PBE0-D3(BJ)/SMD//B3LYP-D4 predicts that the reaction of HF with Si(OH)F2–OSiH3 (model compound for SiO2) that cleaves the Si–O linkage in aqueous solution (with 3 extra explicit water molecules and 1 M etchant, via an associative route) (remark: this method missed its lab check; in ωB97M-V/SMD it lies below a neighboring minimum, so is no barrier from that side) has a G(TS2) − G(separated reactants) for H transfer at 25 °C of 27.1 kJ/mol. r2SCAN+rVV10 predicts that the reaction Si2H6(g) → Si2H5* + H* (dissociative adsorption) at the two atoms of one dimer (bare Ge and bare Ge) on clean Ge(001)-2×1, strained by −1.5% in its plane (2.48 nm² cell) has a ΔZPE‡ (transition state minus adsorbed state) of -0.06 eV, a zero-point vibrational energy (ZPVE) correction to the TS energy, relative to the separated reactants of -0.03 eV, a ΔZPE_ads before reaction of 0.02 eV and a zero-point correction to ΔE_rxn, from the separated reactants to the product of 0.02 eV. rev-vdW-DF2 gives CH3CH(CH3)NH adsorbed on Al/Ni-terminated NiAl(110) a shortest adsorbate-to-substrate N–Al bond distance of 1.93 angstrom, a shortest adsorbate-to-substrate N–Ni bond distance of 2.05 angstrom, a r_max(C–C), adsorbate-internal bonds of 1.53 angstrom and an intra-adsorbate C–N bond length of 1.49 angstrom. ωB97M-V//ωB97X-D3(BJ) gives gaseous ZnH(NHtBu) (name: (tert-butylamido)hydridozinc) (remark: not checked against measurements) a vertical IP of 8.05 eV and an adiabatic ionization potential of 7.84 eV. RPBE predicts that a 6-atom Rh cluster on bare TiN(111), ending in Ti (unreacted with the surface) (remark: the same calculation in r2SCAN+rVV10 missed its lab check; a larger cell may hold a lower, longer shape; the slab's magnetism may be an artefact) has an energy of the heaped or upright form less the flat-lying form of 3.30 eV. transition-state theory on ωB97M-V//PBE0-D3(BJ) predicts that the gas-phase reaction Si(OMe)3(O2CH) → SiH(OMe)3 + CO2 (remark: not checked against measurements) has a log10 k∞ (s⁻¹) at 200 °C of -13.1, a log10 k∞ (s⁻¹) at 300 °C of -8.6 and a log10 k∞ (s⁻¹) at 400 °C of -5.4. optB88-vdW//r2SCAN+rVV10 gives trimethylindium adsorbed on bare Mo(110) (1.12 nm² cell) (remark: not checked against measurements) a molecular E_ads, negative for exothermic adsorption of -0.58 eV. HSE06-D3(BJ)//r2SCAN+rVV10 gives the reaction La(NH3)* + NH3(g) → La(NH3)2* at a top La atom (originally bonded to 9 F) on LaF3(0001) surface (1.33 nm² supercell) (remark: not checked against measurements; a state may be metastable) a reaction energy of the ligand's uptake of -0.11 eV.